{"compound": "tungsten molybdenum nitride WMo2N3", "space_group": "P-6m2", "method": "PBE", "remark": "doubtful: it includes the strain energy of another functional's geometry", "heat of formation [eV atom⁻¹]": -0.25}
{"compound": "SbB3N4", "space_group": "Amm2", "method": "MACE-MPA-0 (machine-learned potential)", "remark": "doubtful: it includes the strain energy of another functional's geometry", "heat of formation [eV atom⁻¹]": -0.19}
{"compound": "Al2SbP", "space_group": "R3m", "method": "MACE-MPA-0+D3(BJ) (machine-learned potential)", "heat of formation [eV atom⁻¹]": -0.26}
{"compound": "NaAsF4", "space_group": "R-3m", "method": "rev-vdW-DF2", "remark": "doubtful: it includes the strain energy of another functional's geometry", "heat of formation [eV atom⁻¹]": -2.24}
{"compound": "ordered Sn0.25Si0.75O2", "space_group": "R3m", "method": "LDA", "heat of formation [eV atom⁻¹]": -2.64}
{"compound": "LiZnSn2", "space_group": "P-3m1", "method": "PBE", "heat of formation [eV atom⁻¹]": -0.08}
{"compound": "LaSnPb2 intermetallic", "space_group": "P4/mmm", "method": "PBEsol", "heat of formation [eV atom⁻¹]": -0.54}
{"compound": "Mg3SiSe", "space_group": "P3m1", "method": "MACE-MPA-0 (machine-learned potential)", "heat of formation [eV atom⁻¹]": -0.33}